Computed values

[rev-vdW-DF2] Pd7Cu4Ga [P-3m1], (10-10) surface, 3.7 Å film: D(E) averaged from about 0.2 eV below to about 0.2 eV above EF = 0.635 states/eV per atom
[r2SCAN+SOC] YNbSi [#139]: D(E) averaged from about 0.2 eV below to about 0.2 eV above EF = 1.025 states/eV per atom
[MVS] Mg4Bi2N [#139], (100)-oriented surface, 10.9 Å thick film: D(E) averaged from about 0.2 eV below to about 0.2 eV above EF = 0.348 states/eV per atom
[HISS] Mg4ScZn5 [#123], (110)-oriented surface, 9.2 Å thick film: D(E) averaged from about 0.2 eV below to about 0.2 eV above EF = 0.323 states/eV per atom
[PBEsol] Ti4AuGaC2 [#187], (11-20)-oriented surface, 4.6 Å thick film: D(E) averaged from about 0.2 eV below to about 0.2 eV above EF = 0.783 states/eV per atom
[r2SCAN] ScSe [P-6m2]: D(E) averaged from about 0.2 eV below to about 0.2 eV above EF = 1.380 states/eV per atom, average electron speed at the Fermi level = 2.290 10⁵ m/s
[r2SCAN] MgV5Ru6, (001) film, about 13 Å thick ({110} on the underlying cubic axes), with Os for the outermost Ru: D(E) averaged from about 0.2 eV below to about 0.2 eV above EF = 0.723 states/eV per atom
[r2SCAN] Fe3Co3Ni [#160], (11-20)-oriented surface, 6.2 Å thick film: D(E) averaged from about 0.2 eV below to about 0.2 eV above EF = 0.692 states/eV per atom, spin polarization near the Fermi level = -56.61 %, maximum atom-resolved spin moment = 3.229 μB
[HSE06] IrCo [#164], (10-11)-oriented surface, 4.4 Å thick film: D(E) averaged from about 0.2 eV below to about 0.2 eV above EF = 0.467 states/eV per atom, spin polarization near the Fermi level = 7.42 %, maximum atom-resolved spin moment = 2.236 μB
[PBEsol] HfTaN [P4/nmm]: D(E) averaged from about 0.2 eV below to about 0.2 eV above EF = 0.487 states/eV per atom, Hill-averaged shear modulus GH = 111.8 GPa, polycrystalline Young's modulus (Hill) = 290.3 GPa, elastic stiffness coefficient c11 = 331.5 GPa, elastic stiffness coefficient c12 = 187.5 GPa, elastic stiffness coefficient c13 = 170.8 GPa
[r2SCAN] ScRhAs [Pnma], (001) surface, 3.7 Å film: D(E) averaged from about 0.2 eV below to about 0.2 eV above EF = 0.522 states/eV per atom
[r2SCAN] LaYPd2In4 [#38]: D(E) averaged from about 0.2 eV below to about 0.2 eV above EF = 0.570 states/eV per atom